DFT results

When an O atom (bonded to 2 Ga and 1 Zn; 3.19 Å from the defect) at interstitial H (charge +1; as a hydroxyl; nearest metals Ga at 2.3 Å, Ga at 2.5 Å, Ga at 2.5 Å, Ga at 2.7 Å and Zn at 2.8 Å) in amorphous Ga-Zn oxide (Ga:Zn = 2:1) is calculated with LAK on r2SCAN geometries (remark: such values missed their lab check; a learned potential made the glass; includes a lasting rearrangement of the glass), the ¹⁷O quadrupole coupling C_Q (eQV_zz/h) is 3.77 MHz. We ran LAK on r2SCAN geometries on an O atom (bonded to 1 In and 2 Ga; 3.18 Å from the defect) at an O vacancy (charge 0; the missing O was bonded to 3 In; nearest metals In at 1.4 Å, In at 2.1 Å, In at 2.2 Å, Ga at 3.1 Å and Zn at 3.3 Å) in amorphous multicomponent oxide with In, Ga and Zn cations in a mole ratio of 2:3:1 (remark: such values missed their lab check; a learned potential made the glass) and found that its ¹⁷O quadrupole coupling C_Q (eQV_zz/h) is 5.64 MHz. We ran r2SCAN meta-GGA on an O atom (bonded to 2 In and 2 Ga; 3.12 Å from the defect) at an O vacancy holding two H (charge +2; as one H on metal and a hydroxyl; the missing O was bonded to 2 In and 1 Ga; nearest metals Ga at 1.9 Å, In at 2.7 Å, Ga at 3.0 Å, Ga at 3.2 Å and In at 3.4 Å) in a-InGaO (In:Ga = 1:2) (remark: such values missed their lab check; a learned potential made the glass) and found that its ¹⁷O quadrupole coupling C_Q (eQV_zz/h) is 3.14 MHz and its η_Q is 0.36. When an O atom (bonded to 1 Ga and 2 Zn at 1.84 to 1.90 Å) in a-GaZnO (Ga:Zn = 1:2) (pristine, quenched model 3) is calculated with r2SCAN with semicore states (remark: such values missed their lab check; a learned potential made the glass), the ¹⁷O quadrupole coupling C_Q (eQV_zz/h) is 5.26 MHz. We ran r2SCAN meta-GGA on an O atom (bonded to 2 Ga and 2 Zn; to 2 Ga and 1 Zn without the defect; 3.05 Å from the defect) at an O vacancy holding one H (charge +1; as H on metal; the missing O was bonded to 2 Ga and 1 Zn; nearest metals Ga at 1.6 Å, Ga at 2.0 Å, Zn at 2.5 Å, Zn at 3.1 Å and Zn at 3.3 Å) in a-GaZnO (Ga:Zn = 1:1) (remark: such values missed their lab check; a learned potential made the glass) and found that its ¹⁷O quadrupole coupling C_Q (eQV_zz/h) is 3.23 MHz and its η_Q is 0.28. When an O atom (bonded to 3 Ga; 3.91 Å from the defect) at interstitial H (charge +1; as a hydroxyl; nearest metals Zn at 2.4 Å, Ga at 2.5 Å, Ga at 2.5 Å, In at 2.7 Å and In at 2.8 Å) in amorphous multicomponent oxide with In, Ga and Zn cations in a mole ratio of 1:4:1 is calculated with r2SCAN meta-GGA (remark: such values missed their lab check; a learned potential made the glass; the sign means little, as η is near 1), the ¹⁷O quadrupole coupling C_Q (eQV_zz/h) is 2.93 MHz and the η_Q is 0.90. When an O atom (bonded to 3 Ga; 2.46 Å from the defect) at interstitial H (charge +1; as a hydroxyl; nearest metals Ga at 2.4 Å, Ga at 2.5 Å, Ga at 2.6 Å, Ga at 3.0 Å and Ga at 3.4 Å) in a-InGaO (In:Ga = 1:5) is calculated with r2SCAN meta-GGA (remark: such values missed their lab check; a learned potential made the glass), the ¹⁷O quadrupole coupling C_Q (eQV_zz/h) is 7.07 MHz and the η_Q is 0.46. When an O atom (bonded to 2 Ga and 1 Zn; 3.57 Å from the defect) at interstitial H (charge -1; as H on metal; nearest metals Ga at 1.7 Å, Zn at 1.7 Å, Ga at 3.0 Å, Ga at 3.1 Å and Ga at 3.2 Å) in a-GaZnO (Ga:Zn = 5:1) is calculated with r2SCAN meta-GGA (remark: such values missed their lab check; a learned potential made the glass; usually not the lowest form at this charge; includes a lasting rearrangement of the glass), the ¹⁷O quadrupole coupling C_Q (eQV_zz/h) is 4.43 MHz and the η_Q is 0.82.